Simulation summary

* solid C10H24Cl2GeN6 (SMILES CN(C)C(=[N][Ge]([Cl])([Cl])[N]=C(N(C)C)N(C)C)N(C)C), molecular crystal, space group P21/c, 4 formula units per primitive cell: rev-vdW-DF2 (remark: this method missed its lab check on differences between like compounds; melting and decomposition are ignored; this functional's sublimation energies depend on the pseudopotentials) decimal logarithm of the saturated vapour pressure in Pa at 25 °C -6.1, decimal logarithm of the saturated vapour pressure in Pa at 125 °C -0.1, decimal logarithm of the saturated vapour pressure in Pa at 175 °C 1.9, decimal logarithm of the saturated vapour pressure in Pa at 225 °C 3.5, temperature for a sublimation pressure of 1 Torr 455 K
* solid C12H24B2O4 (SMILES CC1(C)OB(B2OC(C)(C)C(C)(C)O2)OC1(C)C), molecular crystal, space group P21/c, 2 formula units per primitive cell, an ordered model of a disordered crystal: r2SCAN-D4//rev-vdW-DF2 (remark: the same calculation in rev-vdW-DF2 missed its lab check on differences between like compounds; melting and decomposition are ignored; a very soft mode may overstate the entropy and pressure) decimal logarithm of the saturated vapour pressure in Pa at 25 °C -0.1, decimal logarithm of the saturated vapour pressure in Pa at 75 °C 2.3, decimal logarithm of the saturated vapour pressure in Pa at 125 °C 4.0, decimal logarithm of the saturated vapour pressure in Pa at 175 °C 5.3, temperature for a sublimation pressure of 1 Torr 345 K
* solid Fe(C5H4Me)2, molecular crystal, space group P21/c, 4 formula units per primitive cell: r2SCAN+rVV10//rev-vdW-DF2 (remark: the same calculation in rev-vdW-DF2 missed its lab check on differences between like compounds; melting and decomposition are ignored) decimal logarithm of the saturated vapour pressure in Pa at 25 °C -0.8, decimal logarithm of the saturated vapour pressure in Pa at 75 °C 1.5, decimal logarithm of the saturated vapour pressure in Pa at 125 °C 3.2, temperature for a sublimation pressure of 1 Torr 364 K
* solid Ni(C7H14NS2)2 (C7H14NS2 has SMILES CCCN(CCC)C(=S)[S-]), molecular crystal, space group P-1, 2 formula units per primitive cell, an ordered model of a disordered crystal: r2SCAN+rVV10//rev-vdW-DF2 (remark: the same calculation in rev-vdW-DF2 missed its lab check on differences between like compounds; melting and decomposition are ignored) decimal logarithm of the saturated vapour pressure in Pa at 200 °C -0.2
* solid Mn2(C4H14NSi2)4 (C4H14NSi2 has SMILES C[SiH](C)[N-][SiH](C)C), molecular crystal, space group P-1, 1 formula unit per primitive cell: r2SCAN-D4//rev-vdW-DF2 (remark: the same calculation in rev-vdW-DF2 missed its lab check on differences between like compounds; melting and decomposition are ignored; this method overstates metal-organics' vapor pressures, on average over tenfold; the crystal's bond lengths may be wrong, to judge by measurements; a very soft mode may overstate the entropy and pressure) decimal logarithm of the saturated vapour pressure in Pa at 25 °C -5.5, decimal logarithm of the saturated vapour pressure in Pa at 150 °C 2.1, decimal logarithm of the saturated vapour pressure in Pa at 200 °C 4.0, decimal logarithm of the saturated vapour pressure in Pa at 250 °C 5.6, temperature for a sublimation pressure of 1 Torr 423 K
* solid Pd(C8H8F6NO2)2 (C8H8F6NO2 has SMILES COCCN=C(C=C([O-])C(F)(F)F)C(F)(F)F), molecular crystal, space group P-1, 2 formula units per primitive cell, an ordered model of a disordered crystal: PBE0-D4//rev-vdW-DF2 (remark: the same calculation in rev-vdW-DF2 missed its lab check on differences between like compounds; melting and decomposition are ignored; this method overstates metal-organics' vapor pressures, on average over tenfold) decimal logarithm of the saturated vapour pressure in Pa at 25 °C -0.7, decimal logarithm of the saturated vapour pressure in Pa at 100 °C 3.2, decimal logarithm of the saturated vapour pressure in Pa at 150 °C 5.1, decimal logarithm of the saturated vapour pressure in Pa at 200 °C 6.5, temperature for a sublimation pressure of 1 Torr 348 K
* solid Al2(C8H15N2)2(Et)4 (C8H15N2 has SMILES CCC(C)N=C1CCC[N-]1), molecular crystal, space group P21/c, 2 formula units per primitive cell: r2SCAN-D4//rev-vdW-DF2 (remark: the same calculation in rev-vdW-DF2 missed its lab check on differences between like compounds; melting and decomposition are ignored; this method overstates metal-organics' vapor pressures, on average over tenfold) decimal logarithm of the saturated vapour pressure in Pa at 25 °C -3.1, decimal logarithm of the saturated vapour pressure in Pa at 100 °C 1.3, decimal logarithm of the saturated vapour pressure in Pa at 150 °C 3.4, decimal logarithm of the saturated vapour pressure in Pa at 200 °C 5.0, temperature for a sublimation pressure of 1 Torr 391 K
* solid Mn(C5H5)(C3H2F2)(CO)2 (C3H2F2 has SMILES C=C=C(F)F), molecular crystal, space group P-1, 2 formula units per primitive cell: rev-vdW-DF2 (remark: this method missed its lab check on differences between like compounds; melting and decomposition are ignored; this method overstates metal-organics' vapor pressures, on average over tenfold; this functional's sublimation energies depend on the pseudopotentials) decimal logarithm of the saturated vapour pressure in Pa at 0 °C -0.9, decimal logarithm of the saturated vapour pressure in Pa at 25 °C 0.5, decimal logarithm of the saturated vapour pressure in Pa at 50 °C 1.7, decimal logarithm of the saturated vapour pressure in Pa at 100 °C 3.6, temperature for a sublimation pressure of 1 Torr 333 K
* solid C7H16BN (SMILES [BH3-][N+]12CCC(CC1)CC2), molecular crystal, space group P213, 4 formula units per primitive cell: r2SCAN-D4//rev-vdW-DF2 (remark: the same calculation in rev-vdW-DF2 missed its lab check on differences between like compounds; melting and decomposition are ignored) decimal logarithm of the saturated vapour pressure in Pa at 25 °C 0.3, decimal logarithm of the saturated vapour pressure in Pa at 75 °C 2.3, decimal logarithm of the saturated vapour pressure in Pa at 125 °C 3.8, decimal logarithm of the saturated vapour pressure in Pa at 175 °C 5.0, temperature for a sublimation pressure of 1 Torr 343 K